At the r2SCAN molecular dynamics level, the recoil ejection of SiH2 from the surface of Si(111), with one H on each top Si atom, then modified (added H: 10.4 per nm²) (kick along the outward normal to the group SiH2 as a whole, which has 2 Si-Si bonds to the surface and whose Si lies 1.48 Å below the highest atom, 1.15 nm² cell at 0 K) (remark: not checked against measurements) shows an outward E_kin of SiH2 after escape (estimate for 7.43 eV recoil) of 0.05 eV and an outward E_kin of SiH2 after escape (estimate for 7.839 eV recoil) of 0.68 eV.